Simulation summary

A neutral Al-on-Co antisite in Co2PtCu12Al (space group C2/m) (32-atom cell, from the pure elements) was studied in MACE-MPA-0 (machine-learned potential), where its formation energy equals -1.43 eV. a (1 1 0)-oriented Mg4ZrZn5 surface (space group P4/mmm, #123) (9.1 Å slab) was studied in r2SCAN+D3(BJ), where its calculated band gap equals 0.00 eV. The (001) surface of TiNb2Ru6Al3 (space group Immm) (19.4 Å film) was studied in DFT-r2SCAN, where its surface energy equals 2.66 J/m². Within MACE-MPA-0 (machine-learned potential), Pt_Se[0] (site 7 of 9) in ordered PtSe1.8Te0.2 (space group P1, #1) (30-site supercell, all Δμ = 0 relative to the elemental phases) (remark: doubtful: it includes the strain energy of another functional's geometry) is found to have a formation energy of 1.31 eV. Within DFT-HSE06, Cd_Bi in Cu4Sn3Bi (space group Pmm2, #25) (1/4 substitution) is found to have a density of states within about 0.4 eV of the Fermi level of 0.289 states/eV per atom. Within DFT-r2SCAN, Ti2MoGa2 (space group P4/mbm, #127) is found to have a density of states within about 0.2 eV of the Fermi level of 0.608 states/eV per atom. Within DFT-r2SCAN, a (0 1 0)-oriented TiNbRu3Al surface (space group Amm2, #38) (4.3 Å slab) is found to have a mean distance to the nearest neighbour of 2.552 Å, a distance between the film's outermost nuclei of 2.200 Å and a shortest distance between two atoms of 2.509 Å. K4AuCuAs2 (space group C2/m, #12) was studied in DFT-HSE06, where its calculated widest gap near the Fermi level equals 1.695 eV and its calculated gap between filled and empty levels equals 1.695 eV. a (1 0 0)-oriented NbRh2Zn surface (space group I4/mmm, #139) (8.1 Å slab) was studied in MVS, where its density of states within about 0.2 eV of the Fermi level equals 0.823 states/eV per atom. a (1 1 1)-oriented Fe3Ge surface (space group Pm-3m, #221) (8.3 Å slab) was studied in r2SCAN+rVV10, where its work function equals 4.72 eV. Within MS-PBEl, ordered PdSe0.5Te1.5 (space group P2_1, #4) (remark: doubtful: it includes the strain energy of another functional's geometry) is found to have a formation energy of -0.27 eV per atom. a (1 1 0)-oriented Co2AlSi surface (space group P4/mmm, #123) (7.6 Å slab) was studied in DFT-PBEsol, where its surface energy equals 2.15 J/m². Within r2SCAN+D3(BJ), I_Te (next to 1 As and 2 Sb) in SbAsTe3 (space group Pnma, #62) (1/24 substitution) (remark: doubtful) is found to have a substitution energy of -0.01 eV. In2F3 (space group C2/m, #12) was studied in DFT-HSE06, where its calculated band gap equals 2.02 eV. Within WC, a (0 0 1)-oriented CaMgIn surface (space group P4/nmm, #129) (16.4 Å slab) is found to have a work function of 2.03 eV. Ba_La in NP-LaPdSn (1/8 substitution) was studied in DFT-r2SCAN, where its substitution energy equals 0.97 eV. a (1 0 0)-oriented TlSe-type In0.5Ga0.5Te surface (4.1 Å slab) was studied in r2SCAN+rVV10, where its ionization energy equals 5.20 eV. PtNiSi2 (space group P21/m) was studied in WC, where its density of states within about 0.4 eV of the Fermi level equals 0.314 states/eV per atom. Within DFT-HSE06, a (1 1 0)-oriented Hf3MnN surface (space group Cmcm, #63) (6.2 Å slab) is found to have a magnetic moment of 0.59 μB per atom. Within DFT-HSE06, a (1 1 0)-oriented Pb4SnTe5 surface (space group I4/mmm, #139) (9.6 Å slab) is found to have an ionization energy of 4.63 eV. Within MS-PBEl, Ba5Bi2P (space group P-1, #2) is found to have a density of states within about 0.4 eV of the Fermi level of 0.566 states/eV per atom. Tl4In3GaC6 (space group Pm) was studied in DFT-PBEsol, where its volume equals 17.4 Å³ per atom. a (10-11)-oriented W6Ni7 surface (space group R-3m, #166) (4.0 Å slab) was studied in DFT-r2SCAN, where its surface energy equals 3.20 J/m². Within rVV10, SnHfSe3 (space group P2_1/m, #11) (remark: without LO-TO splitting) is found to have a highest zone-center phonon of 190 cm⁻¹. Within DFT-HSE06, Cs2SeF2Cl4 (space group I4/mmm) is found to have a lattice constant a of 7.288 Å and a lattice constant c of 10.35 Å. Ge_Ir[0] in IrGeP (space group Pmn2_1, #31) (cell size N_atoms = 24) was studied in optB88-vdW, where its calculated gap between filled and empty levels equals 0.000 eV. Within DFT-PBEsol, Ba2Y2LiCuSe6 (space group Pm, #6) is found to have a hole mass (harmonic mean over directions) of 0.753 m_e, a shear modulus (Hill average) of 27.45 GPa, a Young's modulus (Hill average) of 68.85 GPa, a highest zone-centre vibration of the computed cell of 392.1 cm⁻¹, an energy of mixing from BaYCuSe3 and BaYLiSe3 in the P21/m structure of -3.974 meV/atom and a Poisson's ratio (Hill average) of 0.254. I_Br in Tl2ZrCl4Br2 (space group C2/m, #12) (1/8 substitution) was studied in DFT-HSE06, where its lattice constant a equals 13.45 Å, its lattice constant b equals 7.263 Å, its lattice constant c equals 7.631 Å, its mean distance from the doped site to its nearest neighbour equals 2.924 Å and its change in volume per atom equals 1.552 %. Within HSE06+D3, a sheet of Mo2S3Se (space group Pmc21) (3 layers) (remark: doubtful) is found to have an ionization energy of 6.21 eV. Ti2WCo3AlGe2 (space group Pm, #6) was studied in DFT-r2SCAN, where its magnetic moment equals 0.20 μB per atom. Within DFT-r2SCAN, Mn_W (14-fold site) in TaW7 (space group Pm-3, #200) (dopant: Mn, 1.79%) (remark: doubtful) is found to have a density of states within about 0.4 eV of the Fermi level of 0.467 states/eV per atom. Zn substituting for Au in Ba5Au2O8 (space group I4/mmm) (1 in 4) was studied in PBEsol+D3(BJ) (remark: doubtful: it includes the strain energy of another functional's geometry), where its substitution energy equals -0.81 eV.